With r²SCAN+rVV10, we obtain for Sc4Se3S (space group Cmmm) a volume of 19.5 Å³/atom. Calculations on SrHf3C2N2 (space group R-3m) with r2SCAN meta-GGA yield a volume of 13.4 Å³/atom. With HSE06 hybrid DFT, we obtain for Sn2SbTe2 (space group R3m) a calculated band gap of 0.33 eV. Calculations on AlZn2CuSe4 (space group I-42m) with DD-RSH-CAM with spin-orbit coupling yield a calculated excess of the least direct gap over the band gap by DD-RSH-CAM of 0.00 eV. Calculations on CsAuSiP2 (space group Cmme) with r2SCAN meta-GGA yield an energy of formation of -0.52 eV/atom. Calculations on Sb2Te3 (space group Pnma) (carriers: electrons) with HSE06 with spin-orbit coupling where it matters, over all directions yield a mean electron mass of 0.30 m_e. With r2SCAN meta-GGA, we obtain for a (100)-oriented AgSc3N surface (space group Pm-3m) a surface energy of 1.31 J/m2. With r2SCAN meta-GGA, we obtain for La2MgO4 (space group Pbcm) a shear modulus of 64 GPa and a Young's modulus of 161 GPa. Calculations on MoNb3PbRbO12 (space group R3m) with r2SCAN meta-GGA yield an energy of formation of -2.47 eV/atom. With r²SCAN, from the optical spectrum, we obtain for Na2TlW2Mo2O12 (space group P42/nnm) a plasma energy of the free electrons of 4.74 eV. With DFT (PBEsol), we obtain for SnZrO4 (space group Cmmm) a bulk modulus of 199 GPa. With r2SCAN meta-GGA, we obtain for a (110)-oriented MnSiN2 surface (space group Pna21) (remark: may be polar) a surface energy of 2.04 J/m2. With a model fitted to full electron-phonon transport (PBEsol, on bands fitted to HSE06's), we obtain for columbite TiO2 (carriers: both) a best power factor with electrons, as a mean over directions, by a model fitted to full matrix elements of 18 μW/(cm K²). With HSE06 hybrid DFT, we obtain for VCuLi2Se2S2 (space group P2) a calculated band gap of 2.15 eV. Calculations on Os2AlO6 (space group P42/mnm) with r2SCAN meta-GGA yield a volume of 10.0 Å³/atom. With r2SCAN meta-GGA, we obtain for Mn2Fe2PS3 (space group Amm2) a volume of 16.0 Å³/atom. With r2SCAN meta-GGA, we obtain for Ga3Zn7Pt10 (space group Pmm2) a calculated band gap of 0.00 eV. Calculations on SnZn2Na4GeS8 (space group P1) with r²SCAN+rVV10 yield an energy of formation of -0.98 eV/atom. Calculations on V4CAs3 (space group P63/mmc) with r2SCAN meta-GGA yield a net moment of 0.00 μB/atom. Calculations on a (110)-oriented AlY3Po6 surface (space group Cmc21) with r2SCAN meta-GGA yield an ionization energy of 5.09 eV. With Boltzmann equation in PET-MAD, on a structure that the potential relaxed and DFT didn't, we obtain for AlYSrTe4 (space group Pnma) (temperature: 300) a mean lattice thermal conductivity at 300 K by the Boltzmann equation in a learned potential of 1.34 W/(m K), a lattice thermal conductivity in its best direction at 300 K by the Boltzmann equation in a learned potential of 1.72 W/(m K), a lattice thermal conductivity in its worst direction at 300 K by the Boltzmann equation in a learned potential of 0.95 W/(m K), a ratio of the best direction's lattice thermal conductivity to the worst's at 300 K by the Boltzmann equation in a learned potential of 1.81, a mean lattice thermal conductivity with one isotope of each element at 300 K by the Boltzmann equation in a learned potential of 1.35 W/(m K) and a mean width of the phonons, as a share of their frequency, at 300 K by the Boltzmann equation in a learned potential of 1.68 %. Calculations on GaSiO3 (space group P-31m) with r2SCAN meta-GGA yield a volume of 11.4 Å³/atom. With r²SCAN+rVV10, we obtain for Mg11ZnN2O20H14F8 (space group P1) a density of 2.65 g/cm³, an energy above competing phases of 41 meV/atom and a cohesive energy of 4.39 eV/atom. Calculations on BeHgTe2 (space group I-42d) with r2SCAN meta-GGA yield an energy of formation of -0.32 eV/atom.